Simulation summary

Calculations on Ti4IrCu in P4/mmm with PBEsol yield a formation energy of -0.40 eV/atom.

Calculations on chalcopyrite ZnSiSb2 with LDA yield a computed band gap of 0.37 eV.